Computed values

When the elementary step CH3CH2CH3* → CH3CH2CH2* + H* on Si-terminated MoSi2(10-11) (hexagonal phase) is calculated with RPBE//rev-vdW-DF2 (remark: not checked against measurements), the reaction energy (each species adsorbed separately) is -0.01 eV.